DFT results

InGaZnO₄ (amorphous), O atom (bonded to 1 In, 1 Ga and 2 Zn; 2.79 Å from the defect) at interstitial H (charge -1; as a hydroxyl; nearest metals Zn at 2.5 Å, Ga at 2.6 Å, Ga at 2.6 Å, Zn at 2.7 Å and In at 3.0 Å)
functional: r²SCAN
remark: such values missed their lab check; a learned potential made the glass; it may ionize in a larger cell; metals trap two of the electrons, and in HSE06 such forms are almost never as stable as charge +1; includes a lasting rearrangement of the glass
oxygen-17 quadrupolar coupling C_Q: -2.67 MHz
quadrupolar asymmetry: 0.80